[GGA-PBEsol] Al2Sc3Y3N8 (#160), [1-100] axis strained uniaxially by +1.5% (remark: doubtful: the gap is so narrow that the bands may be crossed or inverted): calculated minimum direct band gap = 0.736 eV
[WC] Fe6MoTi5 (#71), [100] axis strained uniaxially by +3.6%: DOS within ~0.4 eV of E_F = 0.785 states/eV per atom, spin polarisation in the vicinity of the Fermi level = 39.39 %, largest on-site spin moment = 0.653 Bohr magnetons